Simulation summary

r2SCAN predicts that Sr5Pd4S in Immm, orthorhombic has a calculated band gap of 0.00 eV.